{"formula": "a free-standing (110) film of 6 cation layers cut from tetragonal (P42/nmc) Hf0.5Zr0.5O2", "case": "indexed on a 3.6 × 3.6 × 5.2 Å cell, Hf and Zr in alternate planes, with 1 × (O replaced by NH) on each face per 26 Å² cell", "xc": "r²SCAN on r²SCAN+rVV10 geometries", "remark": "not checked against measurements; it may have no barrier to the lower form; sensitive to the arrangement of H; only metastable", "magnitude of the difference between its faces' vacuum levels [eV]": 0.01}
{"formula": "freestanding ZrO2 membrane with (112) faces and 8 cation layers, derived from the tetragonal P42/nmc polymorph", "case": "indexed on a 3.6 × 3.6 × 5.2 Å cell, with 5 H2O taken up on each face per 37 Å² cell", "xc": "r²SCAN on r²SCAN+rVV10 geometries", "remark": "not checked against measurements; it may have no barrier to the lower form; some molecules are loosely bound and turn easily; sensitive to the arrangement of H; only metastable", "magnitude of the difference between its faces' vacuum levels [eV]": 0.01}
{"formula": "freestanding (110)-oriented HfO2 thin film 8 cation layers thick, cut from the ferroelectric orthorhombic Pca2_1 phase", "case": "polar axis c, with 4 H2O taken up on each face per 36 Å² cell", "xc": "PBEsol on r²SCAN+rVV10 geometries", "remark": "not checked against measurements; some molecules are loosely bound and turn easily; sensitive to the arrangement of H", "magnitude of the difference between its faces' vacuum levels [eV]": 0.01}
{"formula": "substrate-free brookite-type TiO2 film ((001) orientation, 6 cation layers)", "case": "indexed on a 9.2 × 5.4 × 5.1 Å cell, with 5 HF taken up on each face per 50 Å² cell", "xc": "PBEsol on r²SCAN+rVV10 geometries", "remark": "not checked against measurements; some molecules are loosely bound and turn easily; sensitive to the arrangement of H", "magnitude of the difference between its faces' vacuum levels [eV]": 0.00}
{"formula": "unsupported 8-cation-layer slab model of the (0001) surface of α-Al2O3 (corundum, R-3c)", "case": "indexed on a 4.8 × 4.8 × 13.0 Å cell, with 1 HF taken up on each face per 20 Å² cell", "xc": "PBEsol on r²SCAN+rVV10 geometries", "remark": "not checked against measurements; sensitive to the arrangement of H", "magnitude of the difference between its faces' vacuum levels [eV]": 0.00}